Crystal	Case	Method	Remark	Thermochemical threshold at 0 K [eV]
process VO(NH2)3(g) + e⁻ → V(NH2)3(g) + O⁺(g) + 2e⁻	-	r2SCAN-D4//ωB97X-D3(BJ)	not checked against measurements	20.50
gas-phase ion-pair process e⁻ + Hf(NH2)2 → Hf(NH2)⁺ + NH2⁻ + e⁻	-	CCSD(T)//ωB97X-D3(BJ)	not checked against measurements; the spin-orbit correction may lower a closed shell slightly too much	10.07
the gas-phase dissociative electron attachment e⁻ + Rh(PF3) → Rh + PF3⁻	-	ωB97M-V//ωB97X-D3(BJ)	not checked against measurements; a ground state's spin is unsure; an atom's spin-orbit lowering may be too small	2.63
the gas-phase dissociative electron attachment e⁻ + Hacac → CH3C(OH)CHCO⁻ (rearranged) + CH3	parent molecule: acetylacetone (enol)	ωB97M-V//ωB97X-D3(BJ)	not checked against measurements	1.02
gas-phase ion-pair formation e⁻ + In(NHMe) → In⁺ + NHMe⁻ + e⁻	-	r2SCAN-D4//ωB97X-D3(BJ)	not checked against measurements	8.21
gas-phase ion-pair formation e⁻ + tBuNHNH2 → CH3C(CH2)(CH3)NHNH2⁺ (rearranged) + H⁻ + e⁻	parent molecule: tert-butylhydrazine	B2GP-PLYP-D3(BJ)//ωB97X-D3(BJ)	not checked against measurements	8.38
dissociative electron attachment to gas-phase IrHCl yielding IrH⁻ + Cl	-	r2SCAN-D4//ωB97X-D3(BJ)	not checked against measurements	2.18
process SbO(OH)(g) + e⁻ → Sb(OH)(g) + O⁺(g) + 2e⁻	-	PBE0-D3(BJ)//ωB97X-D3(BJ)	not checked against measurements	18.43
gas-phase ion-pair formation e⁻ + MoO(OMe) → Mo(OMe)⁺ + O⁻ + e⁻	-	PBE0-D3(BJ)//ωB97X-D3(BJ)	not checked against measurements	12.30
the gas-phase dissociative ionization e⁻ + MoO2Cl(OiPr) → MoO2(OiPr)⁺ + Cl + 2 e⁻	-	B2GP-PLYP-D3(BJ)//ωB97X-D3(BJ)	not checked against measurements	12.55
EI fragmentation Sc(OH)2 + e⁻ → [OH]⁺ + Sc(OH) + 2e⁻ (gas phase)	-	ωB97M-V//ωB97X-D3(BJ)	not checked against measurements; spin-contaminated	18.03
the gas-phase dissociative electron attachment e⁻ + CF3CH2CHF2 → CF3CH2 + CHF2⁻	parent molecule: 1,1,1,3,3-pentafluoropropane	CCSD(T)//ωB97X-D3(BJ)	not checked against measurements	3.36
the gas-phase dissociative electron attachment e⁻ + SiH2Me → SiHMe⁻ + H	-	ωB97M-V//ωB97X-D3(BJ)	not checked against measurements	2.15
gas-phase dissociative electron attachment e⁻ + MoO2Me → Mo(O)Me + O⁻	-	CCSD(T)//ωB97X-D3(BJ)	not checked against measurements; some of this molecule's thresholds have a large triples correction	5.24
the gas-phase dissociative ionization e⁻ + MoH(CO)3 → MoH(CO)2 + CO⁺ + 2 e⁻	-	r2SCAN-D4//ωB97X-D3(BJ)	not checked against measurements	15.57
gas-phase ion-pair formation e⁻ + ZrEtCl → ZrCl⁺ + C2H5⁻ + e⁻	-	ωB97M-V//ωB97X-D3(BJ)	not checked against measurements; a ground state's spin is unsure	9.73